DFT results

## GaMgCaN (Pmmn)
r2SCAN+rVV10 results
ΔEf: -0.71 eV atom⁻¹